Compound & System & Functional & Remark & Back bonds broken per computational cell \\
\hline
Si(110) with top-site H termination (one H per top Si atom) and 4.8 Cl per nm² substituted for H & surface area of 1.25 nm² per cell & r²SCAN+rVV10 & - & 0.0 \\
reconstruction of the F-bearing fluorinated (-111) facet of m-HfO$_{2}$, with 3.1 O removed per nm² and 2 F put in place of each & surface area of 1.31 nm² per cell & r²SCAN+rVV10 & a rebuilt layer, which a real surface needn't reach & 3 \\
rearranged bare β-Ga$_{2}$O$_{3}$(010) after HF adsorption to a coverage of 7.3 nm⁻² & surface area of 1.37 nm² per cell & r²SCAN+rVV10 & a rebuilt layer, which a real surface needn't reach & 14 \\
hydroxylated wurtzite ZnO(0001) bearing 5.6 μ-OH per nm², after Cl replaced 1.8 OH per nm² & surface area of 1.08 nm² per cell & r²SCAN+rVV10 & a rebuilt layer, which a real surface needn't reach; the polar slab has an unscreened field & 2 \\
F/TiN(100) with 22.4 F atoms nm⁻² adsorbed on the originally clean surface & surface area of 0.71 nm² per cell & r²SCAN+rVV10 & a rebuilt layer, which a real surface needn't reach; the slab may be too thin & 16 \\
initially unpassivated platinum (111) surface with iodine adsorbed to an areal density of 3.7 atoms/nm² & surface area of 0.80 nm² per cell & r²SCAN+rVV10 & r2SCAN+rVV10's magnetism here may be an artefact & 0.0 \\
4H-SiC(0001), with one H on each top Si atom, after adsorbing 1.0 HF per nm² & surface area of 0.98 nm² per cell & r²SCAN+rVV10 & a rebuilt layer, which a real surface needn't reach; on the hexagonally stacked one of this polytype's two terraces & 1 \\
initially unpassivated molybdenum (110) surface with chlorine adsorbed to an areal density of 10.7 atoms/nm² & surface area of 0.84 nm² per cell & r²SCAN+rVV10 & - & 0.0 \\
AlN(10-10), starting from the clean surface, with 4.3 N per nm² each exchanged for 3 Br & surface area of 0.93 nm² per cell & r²SCAN+rVV10 & a rebuilt layer, which a real surface needn't reach & 1 \\
hydroxylated α-quartz SiO$_{2}$(0001) with 9.7 geminal silanols per nm², after adsorption of 0.7 HCl per nm² & surface area of 1.44 nm² per cell & r²SCAN+rVV10 & - & 0.0 \\
initially clean monoclinic ZrO$_{2}$(-111) with 3.0 HF per nm² adsorbed & surface area of 1.33 nm² per cell & r²SCAN+rVV10 & a rebuilt layer, which a real surface needn't reach & 2 \\
1L-MoS$_{2}$ after adsorption of 1.4 H/nm² & surface area of 1.40 nm² per cell & r²SCAN+rVV10 & - & 0.0 \\
initially unpassivated nickel (110) surface with hydrogen adsorbed to an areal density of 5.9 atoms/nm² & surface area of 0.68 nm² per cell & r²SCAN+rVV10 & its electronic state is in doubt & 0.0 \\
initially unpassivated ruthenium (10-10) surface with oxygen adsorbed to an areal density of 2.2 atoms/nm² & surface area of 0.92 nm² per cell & r²SCAN+rVV10 & r2SCAN+rVV10's magnetism here may be an artefact & 0.0 \\
initially bare Cu(111), after adsorbing 1.5 I per nm² & 0.66 nm² cell & r²SCAN+rVV10 & - & 0.0 \\
initially bare CoSi2(111), ending in a Si-Co-Si trilayer, after adsorbing 12.8 F per nm² & surface area of 1.10 nm² per cell & r²SCAN+rVV10 & a rebuilt layer, which a real surface needn't reach & 12 \\
rutile SnO$_{2}$(110) pre-fluorinated to 4.7 terminal and 4.7 bridging F per nm², with 3.1 HF per nm² subsequently adsorbed & surface area of 1.29 nm² per cell & r²SCAN+rVV10 & a rebuilt layer, which a real surface needn't reach; sensitive to the slab's thickness & 5 \\
F/InP(110) with 10.9 F atoms nm⁻² adsorbed on the originally clean surface & surface area of 1.47 nm² per cell & r²SCAN+rVV10 & a rebuilt layer, which a real surface needn't reach & 6 \\
initially unpassivated aluminum (110) surface with chlorine adsorbed to an areal density of 1.1 atoms/nm² & surface area of 0.90 nm² per cell & r²SCAN+rVV10 & - & 0.0 \\
initially bare RuAl(110), after adsorbing 4.0 N per nm² & 1.00 nm² cell & r²SCAN+rVV10 & r2SCAN+rVV10's magnetism here may be an artefact & 0.0 \\
initially bare diamond(100), with symmetric dimers (2×1), after adsorbing 23.7 H per nm² & 1.01 nm² cell & r²SCAN+rVV10 & a rebuilt layer, which a real surface needn't reach; r2SCAN+rVV10's magnetism here may be an artefact & 6 \\
restructured amorphous InGaZnO$_{4}$ bearing OH groups, of which 5.2 per nm² have been replaced with chlorine & surface area of 1.16 nm² per cell & r²SCAN+rVV10 & a rebuilt layer, which a real surface needn't reach; one patch of a glass that a learned potential made & 4 \\
hydroxylated α-Al$_{2}$O$_{3}$(0001) with 15.3 × 10¹⁴ bridging OH cm⁻², after replacing 5.1 × 10¹⁴ OH cm⁻² by F & surface area of 1.37 nm² per cell & r²SCAN+rVV10 & - & 0.0 \\
initially bare cubic TaN(100), after adsorbing 1.3 O per nm² & 0.77 nm² cell & r²SCAN+rVV10 & a rebuilt layer, which a real surface needn't reach; the starting surface has a lower form & 1 \\
rearranged form of bare C54-TiSi2(001), after adsorbing 11.5 H per nm² & surface area of 1.57 nm² per cell & r²SCAN+rVV10 & a rebuilt layer, which a real surface needn't reach & 17 \\
Si0.5Ge0.5(100)-(2×1), with one Cl on each dimer atom, after adsorbing 13.1 O per nm² & 1.23 nm² cell & r²SCAN+rVV10 & a rebuilt layer, which a real surface needn't reach; one random arrangement of the alloy & 28 \\
MgO(100), starting from the clean surface, with 2.8 O per nm² each exchanged for 2 F & surface area of 1.41 nm² per cell & r²SCAN+rVV10 & a rebuilt layer, which a real surface needn't reach & 1 \\
initially bare anatase TiO2(101), after replacing 0.9 O per nm² by S & 1.16 nm² cell & r²SCAN+rVV10 & - & 0.0 \\
initially bare β-Si3N4(10-10), after replacing 1.5 N per nm² by 3 Cl each & 1.32 nm² cell & r²SCAN+rVV10 & a rebuilt layer, which a real surface needn't reach & 3 \\
initially bare W(110), after adsorbing 14.2 H per nm² & 0.85 nm² cell & r²SCAN+rVV10 & - & 0.0 \\
restructured hexagonal La$_{2}$O$_{3}$(0001) surface, hydroxylated with OH groups, onto which 5.0 HCl per nm² have been adsorbed & surface area of 1.20 nm² per cell & r²SCAN+rVV10 & a rebuilt layer, which a real surface needn't reach & 12 \\
initially bare NiSi(010), in the setting Pnma, whose b is the shortest axis, after adsorbing 7.1 H per nm² & 1.13 nm² cell & r²SCAN+rVV10 & a rebuilt layer, which a real surface needn't reach; the starting surface has a lower form & 4 \\